DFT results

rhombohedral Ag2ZrTeO6 (space group R-3), positive charge carriers (holes); HSE06+SOC; S (300 K, doping 1e+18 cm⁻³): 736 μV/K; S (300 K, doping 1e+19 cm⁻³): 537 μV/K; S (300 K, doping 1e+20 cm⁻³): 341 μV/K; S (300 K, doping 1e+21 cm⁻³): 157 μV/K